DFT results

The (110) surface of Mn2FeAl3 in P4/mmm (8.0 Å film) was studied in HSE06, where its magnetic moment equals 1.6 μ_B/atom.
monoclinic Ca2Mn2VO8 in C2 was studied in r2SCAN+rVV10, where its magnetic moment equals 0.5 μ_B/atom.
Within PBEsol, a (101)-oriented tetragonal LaCoSb2 surface in P4/nmm (d_slab = 8.0 Å) is found to have a magnetic moment of 0.1 μ_B/atom.
CoNi2Zn in I4/mmm was studied in HSE12, where its magnetic moment equals 0.8 μ_B/atom.
a (11-20)-oriented hexagonal HNiOCl surface in P6_3mc (d_slab = 8.3 Å) was studied in HISS, where its magnetic moment equals 0.5 μ_B/atom.
The (001) surface of VOF in P41212 (9.1 Å film) was studied in r2SCAN, where its magnetic moment equals 0.7 μ_B/atom.
Within HISS, a (11-20)-oriented hexagonal Co5Cu surface in P-6m2 (d_slab = 6.2 Å) (remark: doubtful: the run may have ended in a false, metastable or unconverged electronic or spin state) is found to have a magnetic moment of 1.6 μ_B/atom.
The (100) surface of Sr2CuCrO3S in P4/nmm (7.7 Å film) was studied in r2SCAN+rVV10, where its magnetic moment equals 0.4 μ_B/atom.
tetragonal VFe2Pt3 in P4/mmm was studied in r2SCAN, where its magnetic moment equals 1.1 μ_B/atom.
A film, in (100) orientation, of RuZn3 (about 7 Å thick, with silver in place of the outermost zinc) was studied in PBEsol, where its magnetic moment equals 0.1 μ_B/atom.
Mn7FePd6Ni2 in C2 was studied in PBEsol (remark: not the ground state), where its magnetic moment equals 2.1 μ_B/atom.
Within PBEsol, monoclinic Ni3Pt5Pd6Al2 in C2 (remark: doubtful) is found to have a magnetic moment of 0.2 μ_B/atom.
Within PBEsol, rhombohedral Sr2La2CoTe2O12 in R-3 (remark: doubtful: two programs disagree under PBEsol) is found to have a magnetic moment of 0.2 μ_B/atom.
Within GAM, L12 FePt3 in Pm-3m is found to have a magnetic moment of 1.2 μ_B/atom. When FePt3 (disordered fcc, Fm-3m) is measured, the saturation moment per atom is 1 μB (disordered by cold working, low temperature).
Within HSE06, a (100)-oriented orthorhombic Ir3Co surface in Imm2 (d_slab = 5.4 Å) is found to have a magnetic moment of 1.0 μ_B/atom.
Within r2SCAN, monoclinic CrTi2NbN4 in P2/m is found to have a magnetic moment of 0.3 μ_B/atom.
monoclinic Ta2Nb3Fe in Cm was studied in WC, where its magnetic moment equals 0.0 μ_B/atom.
a (100)-oriented orthorhombic Co3Si surface in Pmmn (d_slab = 5.9 Å) was studied in HSEsol, where its magnetic moment equals 1.3 μ_B/atom.
Within r2SCAN, tetragonal SrCo2PAs in I4mm is found to have a magnetic moment of 0.2 μ_B/atom.
Within PBEsol+SOC, a (100)-oriented tetragonal CeCuOTe surface in P4/nmm (d_slab = 12.1 Å) (remark: doubtful) is found to have a magnetic moment of 0.1 μ_B/atom.
Within r2SCAN, a film, in (001) orientation, of Ni2PtF8 (~8 Å thick, indexed on the ordered crystal's axes) (remark: not the ground state) is found to have a magnetic moment of 0.4 μ_B/atom.
a (110)-oriented tetragonal Fe2AgAl3 surface in P4/mmm (d_slab = 8.1 Å) was studied in r2SCAN, where its magnetic moment equals 0.7 μ_B/atom.
monoclinic Zr4Nb2Fe3Zn3 in C2/m was studied in mTASK, where its magnetic moment equals 0.1 μ_B/atom.
a (110)-oriented tetragonal Ni5Cu surface in P4/mmm (d_slab = 6.9 Å) was studied in r2SCAN, where its magnetic moment equals 0.6 μ_B/atom.
The (100) surface of VPt7 in I4/mmm (7.8 Å film) was studied in r2SCAN, where its magnetic moment equals 0.1 μ_B/atom.
orthorhombic NpI3 in Cmcm was studied in rVV10+SOC, where its magnetic moment equals 0.9 μ_B/atom.
Within PBEsol, monoclinic Fe3PdNi6 in P2_1/m is found to have a magnetic moment of 1.2 μ_B/atom.
A (010) film of Cu3GeO4 (about 11 Å thick (on the ordered crystal's own axes), with S for the outermost O) was studied in PBEsol, where its magnetic moment equals 0.1 μ_B/atom.
a (001)-oriented tetragonal MnSi2 surface in I4/mmm (d_slab = 7.3 Å) was studied in HISS, where its magnetic moment equals 0.9 μ_B/atom.
cubic CrRh3 in Pm-3m was studied in PBEsol+SOC, where its magnetic moment equals 0.3 μ_B/atom.
a (001)-oriented tetragonal MnIr4 surface in I4/m (d_slab = 5.7 Å) was studied in PBEsol (remark: not the ground state), where its magnetic moment equals 0.5 μ_B/atom.
The (010) surface of Sc3CoCu2 in Cmmm (6.7 Å film) was studied in PBEsol, where its magnetic moment equals 0.0 μ_B/atom.